Simulation summary

Within WC, TiVTa₂O₈ [No. 44] (remark: doubtful: it includes the strain energy of another functional's geometry) is found to have an enthalpy of mixing ΔH_mix from the I41md end members TiTaO₄ and VTaO₄ of -13.22 meV atom⁻¹.